DFT results

Crystal, Space group, System, expt., Functional, Remark, Result
In1 Zn6 Zr2, P6/mmm, -, -, r2SCAN, -, density ρ 7.354 g/cm3; nearest-neighbor distance averaged over all atoms 2.634 Å; a-axis length 7.538 Å; c lattice constant 3.164 Å; average of the 14 shortest interatomic distances from the In site 3.014 Å
Sc3 Sn1 Zn2, P4/mmm, -, -, r2SCAN+SOC, -, D(E) averaged from about 0.2 eV below to about 0.2 eV above E_F 0.605 states/eV per atom
Ag1 Cl4 Li3, R3m, +1% biaxial strain in the (0001) plane, -, BLYP, -, strain energy E_s 0.499 meV per atom; mean in-plane stress σ_∥ (positive = tensile) 0.326 GPa
hexagonal-diamond Ge, -, -1.5% uniaxial strain along [1-100], -, GFN1-xTB (tight binding), -, computed band gap 0.00 eV
Au1 Cu3 Li2, P4/mmm, -, -, HSE06, doubtful: the cell is unstable against strain in DFT, elastic stiffness c11 40.69 GPa; elastic stiffness c12 79.09 GPa; elastic stiffness c13 54.42 GPa; elastic stiffness c33 109.8 GPa; elastic stiffness c44 28.26 GPa
Ge1 Ru1 V1, P-6m2, on the lattice of NbRuGe, -, r2SCAN, -, computed band gap 0.00 eV
Au6 Co1 Fe2 Zr3, C2/m, -, -, PBEsol, -, "D(E) averaged from about 0.4 eV below to about 0.4 eV above E_F 0.700 states/eV per atom; G_VRH 63.19 GPa; polycrystalline Young's modulus (Hill) 170.2 GPa; VRH Poisson's ratio 0.346; speed of sound (longitudinal, polycrystalline) 4.369 km s⁻¹; shear sound speed (polycrystalline) 2.119 km s⁻¹"
C4 Hf2 Mo1 V1, Pmmm, -, -, r2SCAN, -, density ρ 10.37 g/cm3; nearest-neighbor distance averaged over all atoms 2.209 Å; a-axis length 3.155 Å; b lattice parameter 4.432 Å; c lattice constant 6.323 Å; average of the 6 shortest interatomic distances from the Mo site 2.251 Å
Cu1 S4 V2, Imm2, at 10 GPa, -, HSEsol, -, volume per atom 14.5 Å3/atom
Ba2 Cl1 In1 O3, P4/nmm, -, -, r2SCAN, without LO-TO splitting, highest phonon wavenumber at q = 0 (without LO–TO splitting) 575 cm⁻¹
Ag1 Ca2 Mg1, Amm2, -, -, SevenNet-l3i5 (machine-learned potential), -, lowest zone-centre optic mode frequency (negative when imaginary) 73.65 cm⁻¹
O4 V1 Y1, I4_1/a, on the lattice of ScVO4, "unstrained O4 V1 Y1 (I41/amd): optical gap 4.0 eV (absorption edge, approximate)", PBEsol, -, computed smallest direct gap 2.807 eV
LaIrAl3, I4mm, -, -, r2SCAN, -, ΔH_f -0.75 eV atom⁻¹
Br1 Cl5 Cs1 Ge1 Tl1, Imm2, -, -, DD-RSH-CAM, -, computed smallest direct gap 4.428 eV
As1 Ca2 Cl1 Mg2 S2, Imm2, -, -, r2SCAN+D3(BJ), -, volume per atom 21.4 Å3/atom
Mo1 Ni1 Ti2, P4/mmm, -, -, RPA@r2SCAN, -, ΔH_f -0.22 eV atom⁻¹
Ge1 Si1, Pmma, at 1 GPa, -, SevenNet-l3i5 (machine-learned potential), -, volume per atom 21.6 Å3/atom
Al2 I1 Na1 S3, Cm, -, -, LDA, doubtful: it includes the strain energy of another functional's geometry, ΔH_f -1.19 eV atom⁻¹
Ga2 In1 Se1 Te2, Cm, -1.5% biaxial strain in the (001) plane, -, r2SCAN+rVV10, -, computed smallest direct gap 1.513 eV
Al4 As1 N1 P1 Sb1, I-4, -, -, PET-OMat-S (machine-learned potential), -, compression modulus 84 GPa
Pd2 Sb1 Si1 Sr1, I4mm, -, -, HSE06, -, D(E) averaged from about 0.2 eV below to about 0.2 eV above E_F 0.362 states/eV per atom; G_VRH 35.44 GPa; polycrystalline Young's modulus (Hill) 93.61 GPa; elastic stiffness c11 149.1 GPa; elastic stiffness c12 39.58 GPa; elastic stiffness c13 68.11 GPa
Cu1 Ni1 Te1, P4/nmm, -, -, HSE06, -, volume per atom 16.0 Å3/atom
Al3 Cu2 Ta3, P3m1, -, -, PET-OMat-S (machine-learned potential), -, "elastic stiffness c44 39.45 GPa; VRH Poisson's ratio 0.326; speed of sound (longitudinal, polycrystalline) 4.437 km s⁻¹; shear sound speed (polycrystalline) 2.256 km s⁻¹; Debye temperature from elastic constants 294.0 K"
In1 N4 Sc3, C2/m, -, -, TM, -, computed band gap 1.03 eV